formula & symmetry & case & functional & lowest q = 0 optical phonon frequency ν_opt (minus sign if imaginary) [cm⁻¹] \\
\hline
ZnCd2Al3Bi3Se3 & Cm & - & SevenNet-0 (machine-learned potential) & 35.89 \\
orthorhombic Ga3Al2AsBi4 & Imm2 & fixed Ga3Al2AsSb4 cell & r2SCAN & 27.82 \\